Calculated properties

Within r²SCAN, monoclinic TeOF2 [P21, no. 4] (remark: signs depend on the cell's orientation) is found to have an electrons' part of the Pockels coefficient (r32) of 0.45 pm/V, an electrons' part of the Pockels coefficient (r12) of 0.03 pm/V, an electrons' part of the Pockels coefficient (r52) of -0.37 pm/V, an electrons' part of the Pockels coefficient (r22) of 0.54 pm/V, an electrons' part of the Pockels coefficient (r43) of 0.42 pm/V and an electrons' part of the Pockels coefficient (r41) of -0.35 pm/V. Within r²SCAN, monoclinic Ga3AsS3 [Cm, no. 8] (remark: signs depend on the cell's orientation) is found to have an electrons' part of the Pockels coefficient (r11) of -3.38 pm/V, an electrons' part of the Pockels coefficient (r42) of 1.46 pm/V, an electrons' part of the Pockels coefficient (r33) of -1.19 pm/V, an electrons' part of the Pockels coefficient (r51) of -1.41 pm/V, an electrons' part of the Pockels coefficient (r31) of 1.45 pm/V and an electrons' part of the Pockels coefficient (r23) of 1.36 pm/V. Within r²SCAN, CsPbF3 [R3c] (remark: signs depend on the cell's orientation) is found to have an electrons' part of the Pockels coefficient (r51) of -0.20 pm/V, an electrons' part of the Pockels coefficient (r22) of 0.15 pm/V, an electrons' part of the Pockels coefficient (r13) of -0.20 pm/V and an electrons' part of the Pockels coefficient (r33) of -0.86 pm/V. tetragonal Zn2SiO4 [I-42m, no. 121] was studied in r²SCAN (remark: signs depend on the cell's orientation), where its electrons' part of the Pockels coefficient (r41) equals 0.04 pm/V and its electrons' part of the Pockels coefficient (r63) equals 0.04 pm/V. trigonal SrMg2BiSb [P3m1, no. 156] was studied in r2SCAN and r2SCAN+rVV10 (remark: signs depend on the cell's orientation), where its electrons' part of the Pockels coefficient (r33) equals 0.81 pm/V, its electrons' part of the Pockels coefficient (r13) equals 0.13 pm/V, its electrons' part of the Pockels coefficient (r22) equals 0.21 pm/V and its electrons' part of the Pockels coefficient (r51) equals 0.13 pm/V. Within r²SCAN, ABW-type LiZnPO4·H2O (remark: signs depend on the cell's orientation) is found to have an electrons' part of the Pockels coefficient (r42) of 0.12 pm/V, an electrons' part of the Pockels coefficient (r23) of 0.13 pm/V, an electrons' part of the Pockels coefficient (r13) of 0.29 pm/V, an electrons' part of the Pockels coefficient (r33) of -0.62 pm/V and an electrons' part of the Pockels coefficient (r51) of 0.28 pm/V. Within r²SCAN, trigonal AgAuF6 [P312, no. 149] (remark: signs depend on the cell's orientation) is found to have an electrons' part of the Pockels coefficient (r22) of 24.5 pm/V and an electrons' part of the Pockels coefficient (r41) of 0.00 pm/V. rhombohedral CaBi2TiO6 [R3, no. 146] was studied in r²SCAN (remark: signs depend on the cell's orientation), where its electrons' part of the Pockels coefficient (r33) equals -1.54 pm/V, its electrons' part of the Pockels coefficient (r13) equals -0.72 pm/V, its electrons' part of the Pockels coefficient (r51) equals -0.81 pm/V, its electrons' part of the Pockels coefficient (r41) equals 0.00 pm/V, its electrons' part of the Pockels coefficient (r11) equals -0.39 pm/V and its electrons' part of the Pockels coefficient (r22) equals 0.49 pm/V. LiI [P63mc] was studied in r2SCAN and r2SCAN+rVV10 (remark: signs depend on the cell's orientation), where its electrons' part of the Pockels coefficient (r33) equals 0.06 pm/V, its electrons' part of the Pockels coefficient (r13) equals 0.05 pm/V and its electrons' part of the Pockels coefficient (r51) equals 0.05 pm/V. Zn2Ga2O5 [R3m] was studied in r²SCAN (remark: signs depend on the cell's orientation), where its electrons' part of the Pockels coefficient (r33) equals 0.09 pm/V, its electrons' part of the Pockels coefficient (r22) equals 0.33 pm/V, its electrons' part of the Pockels coefficient (r13) equals 0.00 pm/V and its electrons' part of the Pockels coefficient (r51) equals 0.00 pm/V. Within r²SCAN, GaPSeS3 [P1] (remark: signs depend on the cell's orientation) is found to have an electrons' part of the Pockels coefficient (r52) of 3.03 pm/V, an electrons' part of the Pockels coefficient (r41) of 3.04 pm/V, an electrons' part of the Pockels coefficient (r63) of 3.15 pm/V, an electrons' part of the Pockels coefficient (r23) of -1.67 pm/V, an electrons' part of the Pockels coefficient (r51) of 1.47 pm/V and an electrons' part of the Pockels coefficient (r13) of 1.52 pm/V. Within r²SCAN, cubic ordered Ga0.875Al0.125As [F-43m, no. 216] (remark: signs depend on the cell's orientation) is found to have an electrons' part of the Pockels coefficient (r41) of 3.06 pm/V.